Computed values

TiAsCl in P3m1 (+1% biaxial strain in the (0001) plane, other dimensions held) was studied in PBE+D3(BJ), where its min. optical phonon freq. at Γ (imag. as negative) equals 137.8 cm^-1. ordered Cd₀.₈Hg₀.₂Se in No. 186 was studied in MACE-MPA-0+D3(BJ) (machine-learned potential), where its min. optical phonon freq. at Γ (imag. as negative) equals 10.78 cm^-1. Within PET-OMAD-S (machine-learned potential), K₂As₄S₇ in No. 15 is found to have a min. optical phonon freq. at Γ (imag. as negative) of 30.65 cm^-1. Within optB88-vdW, ordered Hf₀.₅Ti₀.₅O₂ in No. 115 (at the lattice parameters of HfZrO₄) is found to have a min. optical phonon freq. at Γ (imag. as negative) of -167.4 cm^-1. Al₄ScBN₆ in No. 156 was studied in PET-OMat-S (machine-learned potential), where its min. optical phonon freq. at Γ (imag. as negative) equals 72.38 cm^-1. B₂NP in No. 187 was studied in DFT-LDA, where its min. optical phonon freq. at Γ (imag. as negative) equals -299.6 cm^-1. ordered Si₀.₅Ge₀.₁₂₅Sn₀.₃₇₅ in No. 3 was studied in GFN1-xTB (tight binding), where its min. optical phonon freq. at Γ (imag. as negative) equals 29.53 cm^-1. NiCo₂Fe₃ in No. 65 was studied in PET-OMat-S (machine-learned potential), where its min. optical phonon freq. at Γ (imag. as negative) equals 106.9 cm^-1. Within PW91, Cu₂LiNaSe₂ in No. 99 is found to have a min. optical phonon freq. at Γ (imag. as negative) of 73.72 cm^-1. Within DFT (PBEsol), SnPbLi₂Te₄ in No. 82 is found to have a min. optical phonon freq. at Γ (imag. as negative) of 17.23 cm^-1. CdBaC₂O₆ in No. 166 was studied in MACE-MPA-0 (machine-learned potential), where its min. optical phonon freq. at Γ (imag. as negative) equals -106.0 cm^-1. Within PET-MAD-S 1.6 (machine-learned potential), AlN in Fm-3m (+1.6% biaxial strain in the (111) plane, other dimensions held) is found to have a min. optical phonon freq. at Γ (imag. as negative) of 399.3 cm^-1. lithium niobate-type TiMgO₃ was studied in rigid-ion Morse (force field), where its min. optical phonon freq. at Γ (imag. as negative) equals 210.5 cm^-1. rutile TiO₂ in No. 136 (biaxially strained by +2.4% in the (001) plane) was studied in DFT (PBEsol), where its min. optical phonon freq. at Γ (imag. as negative) equals -83.50 cm^-1, its mean clamped-ion dielectric constant equals 7.812 and its n_avg (long-wavelength limit, mean over directions) equals 2.795. Experiment gives unstrained TiO2 (rutile, P42/mnm) an electronic permittivity of 7.37 (weighted mean over directions) and a refractive index of 2.6 (single crystal, at 1000 nm). Within Tersoff (force field), GeSi₁₁ in No. 25 (+2% [010] uniaxial strain) is found to have a min. optical phonon freq. at Γ (imag. as negative) of 98.57 cm^-1. Within DFT (PBEsol), AlB2-type YB₂ (uniaxial [112̄0] strain of -3%, laterally clamped) is found to have a min. optical phonon freq. at Γ (imag. as negative) of 361.9 cm^-1. La₃Si₂N₃O₄ in No. 119 was studied in PET-OMAD-S (machine-learned potential), where its min. optical phonon freq. at Γ (imag. as negative) equals 42.34 cm^-1. Within r2SCAN meta-GGA, CuAlTi2O6 in R3 is found to have a min. optical phonon freq. at Γ (imag. as negative) of 84.90 cm^-1. Within GFN1-xTB (tight binding), ordered In₀.₅Ga₀.₅P in No. 156 (biaxially strained by -4.5% in the (0001) plane) is found to have a min. optical phonon freq. at Γ (imag. as negative) of 34.94 cm^-1. Co₃Mn in No. 221 (at the lattice parameters of TiCo₃) was studied in DFT (PBE), where its min. optical phonon freq. at Γ (imag. as negative) equals 164.0 cm^-1. Within DFT (PBE), a nanosheet of SnSe₂ is found to have a min. optical phonon freq. at Γ (imag. as negative) of 105.3 cm^-1. Within PW91, CdMgAsCl in No. 187 is found to have a min. optical phonon freq. at Γ (imag. as negative) of 19.86 cm^-1. Cd₂Zr in No. 139 (biaxially strained by -1.5% in the (001) plane) was studied in DFT (PBEsol), where its min. optical phonon freq. at Γ (imag. as negative) equals 93.19 cm^-1. Within CHGNet 0.3.0 (machine-learned potential), ScBi2FeO6 in R3 is found to have a min. optical phonon freq. at Γ (imag. as negative) of 78.23 cm^-1.